Computed values

| compound | case | functional | conduction-band effective mass [m_e] |
|---|---|---|---|
| cubic AlBiO3 | under an applied pressure of 5 GPa | r²SCAN+SOC | 0.22 |